First-principles data

LDA predicts that CoNi4Si10 in I4/m (+2% biaxial strain parallel to (001)) has a N(E) within ~0.4 eV of EF of 0.240 states/eV per atom.
SCAN gives RbCuF3 in Pm-3m (on the lattice of RbFeF3) a N(E) within ~0.4 eV of EF of 0.374 states/eV per atom.
GGA-PBE predicts that Ni3O2F4 in Pmn2_1 (remark: not the ground state) has a N(E) within ~0.4 eV of EF of 0.502 states/eV per atom, a spin polarization near the Fermi level of -2.46 % and a largest local spin magnetic moment μ_spin of 1.191 μB.
GGA-PBE predicts that ordered Si0.5Ge2.5Sb4 in Pm has a N(E) within ~0.4 eV of EF of 0.365 states/eV per atom.
LDA gives Ge3Si3C in Cm (uniaxial [001] strain of +2%, laterally clamped) a N(E) within ~0.4 eV of EF of 0.075 states/eV per atom.
PBE+D3(BJ) gives Sn2Mo2S7Se in P3m1 (uniaxial [11-20] strain of +1.5%, laterally clamped) a N(E) within ~0.4 eV of EF of 0.190 states/eV per atom, a strain energy of 2.090 meV/atom and a uniaxial stress (tension positive) of 2.313 GPa.
SCAN gives HfZr2NbSe8 in Pmm2 (remark: doubtful) a N(E) within ~0.4 eV of EF of 0.334 states/eV per atom.
r2SCAN+D3(BJ) predicts that As2I2F11 in C2 has a N(E) within ~0.4 eV of EF of 0.138 states/eV per atom.
r2SCAN+rVV10 gives CrTiCN in Pmmm (+2.4% biaxial strain in the (001) plane) a N(E) within ~0.4 eV of EF of 0.077 states/eV per atom and a largest local spin magnetic moment μ_spin of 2.600 μB.
GGA-PBE predicts that Ti2Cr2AlN3 in P6_3mc (-4.5% biaxial strain parallel to (0001)) has a N(E) within ~0.4 eV of EF of 0.601 states/eV per atom, a strain energy of 60.70 meV/atom and an average in-plane stress (σxx + σyy)/2 (tensile > 0) of -20.05 GPa.
r²SCAN predicts that indium monobismuthide in Pmmn has a N(E) within ~0.4 eV of EF of 0.444 states/eV per atom, a Hill-averaged shear modulus GH of 15.10 GPa, a Young's modulus (Voigt–Reuss–Hill average) of 40.94 GPa, a polycrystalline Poisson's ratio ν (Hill average) of 0.355, a polycrystalline longitudinal sound velocity of 2.738 km s⁻¹ and a polycrystalline shear wave velocity of 1.296 km s⁻¹.
GGA-PBE predicts that ordered PtGe0.5Si0.5 in P2_1/c (constrained to the Ni2GeSi lattice) has a N(E) within ~0.4 eV of EF of 0.235 states/eV per atom.
r²SCAN gives HfNbO4 in P2_1/c (remark: doubtful) a N(E) within ~0.4 eV of EF of 0.509 states/eV per atom.
r²SCAN predicts that Ba3Nb2SnO9 in Cmmm has a N(E) within ~0.4 eV of EF of 0.227 states/eV per atom.
GGA-PBE predicts that Hf5NbC3N3 in P3m1 has a N(E) within ~0.4 eV of EF of 0.256 states/eV per atom.
r2SCAN+D3(BJ) gives TaMo3S8 in Imm2 (+1.5% biaxial strain parallel to (010)) a N(E) within ~0.4 eV of EF of 0.243 states/eV per atom, a strain energy of 6.609 meV/atom and an average in-plane stress (σxx + σyy)/2 (tensile > 0) of 4.018 GPa.